When AlCu2Pt5 (Pbam) is calculated with r2SCAN meta-GGA, the EFG tensor eigenvalue Vzz for Cu is 0.96 ×10²¹ V/m², the electric field gradient asymmetry η at the copper nucleus is 0.65, the magnitude of e²qQ/h at the Cu site is 5.12 MHz, the highest ν_NQR(Cu) is 2.74 MHz, the EFG tensor eigenvalue Vzz for Al is 1.62 ×10²¹ V/m² and the electric field gradient asymmetry η at the aluminum nucleus is 0.73.